First-principles data

harmonic transition-state theory on optB88-vdW//rev-vdW-DF2 gives the reaction SiCl$_3$N(C(CH$_3$)(NCH$_3$))(CH$_3$)* → Me-amd* + SiCl$_3$* on Ni/Si-terminated NiSi(010) (axes b < a < c) (Me-amd: N,N'-dimethylacetamidinate) (remark: the same calculation in rev-vdW-DF2 missed its lab check on barriers; the saddle is mainly another motion than the bond's breaking) a log10 of the reverse rate constant in s⁻¹ at 300 °C, per site at unit coverages of -7.7 and a log10 of the reactive sticking coefficient at 300 °C of -2.8. LAK on r²SCAN geometries gives an In atom (bonded to 5 O; to 6 O without the defect; 2.72 Å from the defect) at an O vacancy holding two H (charge +2; as one H on metal and a hydroxyl; the missing O was bonded to 1 In, 1 Ga and 1 Zn; nearest metals Ga at 2.1 Å, Zn at 2.2 Å, In at 2.7 Å, Ga at 2.8 Å and Zn at 3.1 Å) in amorphous 1:4:1 indium-gallium-zinc oxide (remark: such values missed their lab check, which had only other elements; a learned potential made the glass) a C_Q(¹¹⁵In) of 201 MHz. r²SCAN-D4//ωB97X-D3(BJ) predicts that the product complex of the gas-phase protolysis Sc(Me-amd)3 + H2O2 → Sc(Me-amd)2(OOH) + HMe-amd (singlet; HMe-amd: N,N'-dimethylacetamidine, Me-amd: N,N'-dimethylacetamidinate) (remark: not checked against measurements) has a ΔH(298 K) relative to separated reactants of -126.5 kJ mol⁻¹. r²SCAN+rVV10//rev-vdW-DF2 predicts that the reaction BHCl* → BH* + Cl* on Rh(100) (remark: not checked against measurements) has a ΔE of reaction with adsorbates at infinite separation of -1.55 eV. DD-PBE0 on HSE06 geometries predicts that tellurium replacing oxygen (TeO) in low quartz (O$_2$Si) (charge +1, spin 1/2, about C1 symmetry, nucleus: O with 2 Si at 1.62 to 1.63 Å, 3.12 Å from the atom with the most spin) has an isotropic hyperfine parameter a for ¹⁷O of -23.1 MHz, an anisotropic part b of the ¹⁷O hyperfine interaction (A∥ = a$_{iso}$ + 2b) of -4.59 MHz, a ¹⁷O quadrupolar coupling constant C$_Q$ of -5.51 MHz and a Voronoi atomic spin population ρ of 0.044 electrons. r²SCAN-D4/SMD//B3LYP-D4 gives the aqueous cleavage of the Si-C bond of SiF3-C≡CH (a cluster model of a low-k film, as made or after a plasma) by acid hydrolysis with H3O⁺ (3 further explicit waters, etchant at 1 mol/L, an alternative to the lowest path found, associative path) (remark: this method missed its lab check; probably too high, as the hydronium must stay beside the bond) a Gibbs free energy of activation ΔG‡ at 25 °C for the greatest climb from the reactants or any previously reached minimum of 109.3 kJ mol⁻¹. RPBE-D3//r²SCAN+rVV10 predicts that GaMe3 adsorbed on bare zinc-blende ZnS(110) (coverage 0.82 per nm², intact) (remark: the same calculation in r2SCAN+rVV10 missed its lab check) has an energy of adsorption, negative when adsorption is favorable of -0.89 eV. LAK ΔSCF on r²SCAN geometries gives an In atom (neighbours O at 2.07, 2.20, 2.25 and 2.36 Å; H at 1.76 Å; nearest metal In at 3.29 Å; 1.76 Å from the defect) at an O vacancy holding two H (charge 0; as two H on metals; the missing O was bonded to 3 In and 1 Zn; nearest metals In at 2.0 Å, Zn at 2.3 Å, In at 2.5 Å, In at 2.5 Å and Zn at 2.6 Å) in amorphous 2:1:3 indium-gallium-zinc oxide (remark: not checked against measurements; a learned potential made the glass) a core-electron binding energy shift ΔCEBE of In 3d from the In mean in the defect-free film of 0.30 eV.